[PET-OMat-S (machine-learned potential)] Cr2Nb2CN in P4mm, -4.5% [100] uniaxial strain, lateral dimensions fixed: energy relative to the unstrained cell = 33.96 meV/atom, uniaxial stress, positive in tension = -22.44 GPa